First-principles data

| compound | space group | case | method | remark | result |
|---|---|---|---|---|---|
| TaVN2 | Pmm2, no. 25 | - | r2SCAN+SOC | - | density of states within about 0.2 eV of the Fermi energy 0.067 states/eV per atom |
| Rb2KAu3Bi2 | R-3m | at 2 GPa | DFT-PBEsol | - | calculated band-gap energy 0.7 eV |
| La2Co4ZnGe3 | P-4m2, no. 115 | - | optB88-vdW | doubtful: it includes the strain energy of another functional's geometry | formation energy per atom -0.5 eV atom⁻¹ |
| InGaPSb | P3m1, no. 156 | under +2.25% shear between [0001] and [1-100] | DFT-HSE06 | - | mean distance to the closest neighbouring atom 2.491 Å; shortest In nearest-neighbour distance 2.583 Å; maximum first-shell bond length around indium 2.832 Å |
| Ca3AlO | Pm-3m, no. 221 | +1% uniaxial deformation along [110] | DFT-HSE06 | - | wavenumber of the lowest-lying optical phonon at the Brillouin zone centre (negative if imaginary) 151.0 1/cm |
| Fr3CsCuBr3 | Amm2, no. 38 | - | DFT-PBEsol | - | average high-frequency dielectric constant 3.206; long-wavelength index of refraction (isotropic average) 1.791 |
| Ga3AsBi2 | P3m1, no. 156 | - | PET-OMat-S (machine-learned potential) | metallic, and in good metals electrons carry most of the heat; the lattice part leaves out scattering by electrons, so may be too high | average lattice thermal conductivity at 300 K 4.807 W/m-K; phonon thermal conductivity perpendicular to the c-axis at 300 K 5.064 W/m-K; phonon thermal conductivity along the c-axis at 300 K 4.292 W/m-K; lattice thermal conductivity (κxx + κyy + κzz)/3 at 300 K with one isotope per element 4.826 W/m-K |
| InGaAl2As2Sb2 | P2, no. 3 | - | r2SCANh | - | volume per atom 27 Å³ per atom |
| Mg2OsRuO8 | P2, no. 3 | - | DFT-PBEsol | doubtful | volume per atom 11 Å³ per atom |
| Mg3HgS2SeTe | Cm, no. 8 | - | DFT-PBEsol | - | bulk modulus 48 GPa |
| PtIr | Pmmn, no. 59 | - | DFT-r2SCAN | - | density of states within about 0.2 eV of the Fermi energy 1.097 states/eV per atom; average vF 4.120 10⁵ m/s; arithmetic mean of the Voigt and Reuss shear moduli 142.3 GPa; VRH Young's modulus 371.9 GPa; VRH Poisson's ratio 0.306; polycrystalline P-wave velocity 4.844 km/s |
| tetragonal PbTiO3 | P4mm | +4.5% shear strain between [110] and [001] | DFT-PBEsol | doubtful: it relaxed to a cell whose proportions differ from the given one's by over 8% | wavenumber of the lowest-lying optical phonon at the Brillouin zone centre (negative if imaginary) 95.15 1/cm |
| Pb3Sc4O9 | R-3, no. 148 | - | evGW@r2SCAN | - | calculated band-gap energy 3.2 eV |
| WMoPt4 | P4/mmm, no. 123 | - | EAM (force field) | - | bulk modulus 198 GPa |
| WInO4 | C2/m | - | DFT-r2SCAN | - | formation energy per atom -2.1 eV atom⁻¹ |
| La6MoO12 | R-3, no. 148 | - | MACE-MPA-0 (machine-learned potential) | - | volume per atom 16 Å³ per atom |
| B2PSb | Pmc21, no. 26 | - | DFT-r2SCAN | - | volume per atom 15 Å³ per atom |
| double perovskite Sr2AlTaO6 | - | +1.2% uniaxial deformation along [001] | DFT-PBEsol | - | wavenumber of the lowest-lying optical phonon at the Brillouin zone centre (negative if imaginary) -63.15 1/cm |
| Cu2HgSnSe2Te2 | Fmm2, no. 42 | - | PET-OMat-S (machine-learned potential) | - | volume per atom 28 Å³ per atom |
| Lu2O2Se | P-3m1, no. 164 | - | DFT-r2SCAN | without LO-TO splitting | highest optical phonon frequency at Γ 487 1/cm |
| Sn5GeSi3C | Cm, no. 8 | - | LAK | doubtful: it includes the strain energy of another functional's geometry | mixing energy relative to Sn5GeSi4 and Sn5GeC4 in the Imm2 structure 52.63 meV per atom |
| AlB3Sb4 | R3m, no. 160 | - | DFT-PBEsol | - | wavenumber of the lowest-lying optical phonon at the Brillouin zone centre (negative if imaginary) 44.43 1/cm |
| NaGeAs | P63mc, no. 186 | - | DFT-r2SCAN | - | calculated band-gap energy 0.5 eV |
| NbWMo | P3m1 | - | DFT-HSE06 | - | density of states within about 0.2 eV of the Fermi energy 0.418 states/eV per atom; average vF 8.668 10⁵ m/s |
| B4P2AsSb | P-4m2, no. 115 | - | DFT-HSE06 | - | calculated lowest direct bandgap 1.480 eV; directional harmonic mean hole mass ⟨1/mh*⟩⁻¹ 0.248 m₀; arithmetic mean of the Voigt and Reuss shear moduli 137.4 GPa; VRH Young's modulus 314.5 GPa; c11 347.4 GPa; c12 21.77 GPa |
| B1 CaO | - | -1.6% uniaxial deformation along [110] | DFT (LDA) | - | strain energy Es 2.212 meV per atom; stress along the uniaxial loading direction (positive for tension) -3.409 GPa |
| Cs2ZnSnCl6 | Fm-3m, no. 225 | - | DD-RSH-CAM | - | calculated lowest direct bandgap 4.370 eV |
| TiCo2Al3 | P4/mmm, no. 123 | - | DFT-HSE06 | - | density of states within about 0.2 eV of the Fermi energy 0.352 states/eV per atom |
| Si5C3Ge2 | I-4m2 | +1.6% biaxial strain in the (001) plane | HISS | - | volume per atom 14 Å³ per atom |
| FeRuSi8 | Cmmm, no. 65 | - | BEEF-vdW | - | volume per atom 15 Å³ per atom |
| NbP2 | C2/m | - | DFT-HSE06 | - | formation energy per atom -0.8 eV atom⁻¹ |
| CaGa2TiO6 | R3, no. 146 | - | DFT-HSE06 | - | calculated band-gap energy 5.0 eV |